{"compound": "Sc6Mg2N", "space_group": "Fm-3m", "method": "DFT-PBEsol", "magnetization M [μB per atom]": 0.0}
{"compound": "double perovskite La2MgGeO6", "method": "r2SCAN+rVV10", "ΔH_f [eV per atom]": -3.2}
{"compound": "MgNiAs2O7", "space_group": "P2_1/c", "method": "Boltzmann equation in r2SCAN+U", "remark": "without scattering by spins", "r2SCAN+U Boltzmann-transport phonon thermal conductivity anisotropy factor (highest/lowest direction) at room temperature": 1.46, "lowest directional κ_L at room temperature (r²SCAN+U) [W/(m·K)]": 2.86, "Tr(κ_ph)/3 at room temperature from the phonon Boltzmann equation at the r2SCAN+U level [W/(m·K)]": 3.50}
{"compound": "Sr3Al3NbSi2O14", "space_group": "P321", "system": "(11-21) surface", "method": "DFT (r2SCAN)", "surface energy per unit area [J m⁻²]": 1.2}
{"compound": "NaInS2", "space_group": "R-3m", "method": "r2SCAN+rVV10, without spin-orbit coupling, averaged at 300 K, over all directions", "average hole effective mass [m₀]": 0.953}
{"compound": "SrCdBi2", "space_group": "I4/mmm", "method": "r2SCAN+rVV10", "calculated E_g [eV]": 0.0}
{"compound": "Nb3SBr6Cl", "space_group": "P3m1", "method": "r2SCAN+rVV10", "cell volume per atom [Å³/atom]": 25}
{"compound": "HgIn4P4S", "space_group": "R3m", "method": "DFT (r2SCAN)", "ΔH_f [eV per atom]": -0.4}